monoclinic gallium(III) oxide, substitutional Ca impurity at the Ga site (CaGa), octahedrally coordinated Ga site, q = -1 by HSE06 -> Ca self-force constant along the softest principal axis 10.7 eV/Å², on-site IFC of Ca (intermediate axis) 16.0 eV/Å², on-site spring constant k<sub>max</sub> of calcium in the direction of greatest stiffness 17.6 eV/Å²
hexagonal lanthana in P-3m1, no. 164, defect pair of an O-site vacancy and an O-site vacancy (VO–VO), charge -2, spin 1, on the O site with 6 La at a mean 2.73 Å and the O site with 4 La at a mean 2.39 Å, about Cs symmetry, nucleus: La with 6 O at 2.41 to 3.05 Å, with the most spin by PBEsol on HSE06 geometries (remark: hardly checked against measurements for such a metal; the orbital term is left out, and may be large; the isotropic part lacks core polarization) -> A<sub>iso</sub>(¹³⁹La) 132 MHz, lanthanum-139 axial hyperfine parameter b (with A∥ = a + 2b) 6.17 MHz
dinickel germanide in P6<sub>3</sub>/mmc, no. 194, crystal structure from r2SCAN by PBEsol (remark: the lattice has imaginary phonons at 295 K in one or more functionals) -> G/A (ballistic) across (0001) 0.765 ×10¹⁵ S/m², G/A (ballistic) across (10-10) 0.978 ×10¹⁵ S/m², G/A (ballistic) across (11-20) 0.962 ×10¹⁵ S/m², G/A (ballistic) across (10-11) 0.907 ×10¹⁵ S/m²
wurtzite Al0.75Sc0.25N with Mg on 4.17% of the cation sites and Hf on 4.17% of the cation sites, stress-free, one quasi-random Al32Sc12Hf2Mg2N48 cell, single domain by PBEsol (remark: not checked against measurements) -> stiffness tensor element c<sub>11</sub> 296 GPa, stiffness tensor element c<sub>12</sub> 144 GPa, stiffness tensor element c<sub>13</sub> 129 GPa, stiffness tensor element c<sub>33</sub> 200 GPa, stiffness tensor element c<sub>44</sub> 95 GPa
one Li atom on free-standing graphene with a Stone-Wales defect by RPBE on r²SCAN+rVV10 geometries (remark: the same calculation in r2SCAN+rVV10 missed its lab check) -> E<sub>bind</sub> at the most favourable binding site, free-atom reference, positive when bound 1.44 eV, energy of the transition state for crossing the sheet, with the free atom as zero 1.81 eV, energy at the most stable site relative to an adatom on the pristine sheet -0.41 eV, energy of the penetration transition state referenced to the adatom on the pristine sheet 2.84 eV
gas-phase dissociation ZnMe(NEtMe) → ZnMe + NEtMe by B2GP-PLYP-D3(BJ)//ωB97X-D3(BJ) (remark: not checked against measurements) -> BDE(0 K) 3.02 eV
Ti_ad on free-standing ML GaS by HSE06 (remark: the same atoms are lower as another defect; such values missed their lab check) -> (-1/0) thermodynamic transition level above the valence band edge 2.90 eV, (-1/0) thermodynamic transition level below the conduction band edge 0.34 eV, position of the 0/-1 defect transition level relative to E<sub>vac</sub> -3.88 eV
Pt in place of one Nb atom 1.2 Å below the Si-terminated NbSi2(10-12) surface by RPBE on rescaled rev-vdW-DF2 geometries (remark: the same calculation in rev-vdW-DF2 missed its lab check on pure metals) -> substitutional energy of Pt at the Nb site (μ_Pt and μ_Nb from the pure solids) 0.14 eV, seg. energy (ref. like site at depth 4.1 Å, negative favors this site) -1.30 eV
O interstitial in 2:3:1 (In:Ga:Zn) amorphous In-Ga-Zn oxide, at a site where it rests at charge 0 as a peroxide ion, with O bonded to Ga at 2.06 Å, Ga at 2.24 Å, In at 2.28 Å, and O bonded to In at 2.19 Å, In at 2.45 Å, Fermi level at the conduction band minimum, against ½O2 by HSE06 (relaxed in HSE06) (remark: a learned potential made the glass; not checked against measurements, and a related check on crystals missed; one site in one model) -> E<sub>f</sub> (q = 0) 0.29 eV, E<sub>f</sub> (q = -1) -0.06 eV, E<sub>f</sub> (q = -2) -1.11 eV
reaction Ti(CH3)Cl3(g) + 4 Si2Cl6(g) + 2 H2(g) → TiSi2(s) + 6 SiCl4(g) + CH4(g) + 3 HCl(g) by rev-vdW-DF2 (remark: this method missed its lab check, putting depositions too far uphill) -> ΔE<sub>elec</sub> of reaction 0.90 eV, reaction free energy at 200 °C with each gas at 1 bar -0.61 eV, reaction free energy at 300 °C with each gas at 1 bar -0.91 eV, reaction free energy at 400 °C with each gas at 1 bar -1.20 eV
rutile-type TiO<sub>2</sub> with 1 Ge substituted for Ti per 8 formula units, fully strained epitaxial (101) film on MoO<sub>2</sub>, P1 phase, ideal rutile axes by PBEsol on r²SCAN+rVV10 geometries (remark: not checked against measurements) -> average titanium Born charge along a 4.99 e, mean Born charge of titanium in the b direction 5.35 e, mean titanium Born dynamical charge along c 7.18 e, average germanium Born charge along a 4.74 e, mean Born charge of germanium in the b direction 4.68 e, mean germanium Born dynamical charge along c 5.43 e
IGZO in P2/m, no. 10, defect pair of a substitutional Si impurity at the Ga site and a substitutional N impurity at the O site (SiGa–NO), Ga and Zn ordered in rows, charge +1, spin 1/2, on the O site with 2 Ga and 2 Zn at a mean 2.03 Å, about C1 symmetry, nucleus: Zn with 3 O at 1.97 to 2.00 Å and 1 N at 2.04 Å, 2.04 Å from the atom with the most spin by r²SCAN on HSE06 geometries (remark: the isotropic part lacks core polarization) -> isotropic hyperfine coupling constant of ⁶⁷Zn -22.0 MHz, axial hyperfine parameter b(⁶⁷Zn) (where A∥ = a + 2b) -1.43 MHz
isolated system of one neutral boron atom and one neutral copper atom, most stable electronic state found within the spin-unrestricted approach by scalar-relativistic CCSD(T) (remark: unlike r2SCAN's) -> number of excess majority-spin electrons at a distance of 1.2 Å 0.00, number of excess majority-spin electrons at a distance of 1.3 Å 0.00, number of excess majority-spin electrons at a distance of 1.4 Å 0.00
the aqueous equilibrium [AlF2(H2O)4]⁺ ⇌ [AlF2(OH)(H2O)3] + H⁺ by ωB97M-V/SMD//B3LYP-D4 with no outer waters and a literature proton hydration energy (remark: this method missed its lab check; the method's mean absolute error on like measurements is 4.1 log units) -> acid dissociation exponent at 25 °C 3.9, standard molar Gibbs energy of reaction at 25 °C 22.2 kJ/mol
IrCp(CO) adsorbed on Ir(111) by rev-vdW-DF2 (remark: this method missed its lab check) -> formation energy relative to Ir(s), CH<sub>4</sub>(g), H<sub>2</sub>O(g) and H<sub>2</sub>(g) 5.86 eV
MeSH adsorbed on amorphous HfO2 with 6.7 OH per nm², non-dissociative adsorption, θ = 0.84 nm⁻² by rev-vdW-DF2//r²SCAN+rVV10 (remark: not checked against measurements; one small patch, and a learned potential made the glass) -> adsorbate binding energy E<sub>b</sub> (more negative = stronger binding) -0.75 eV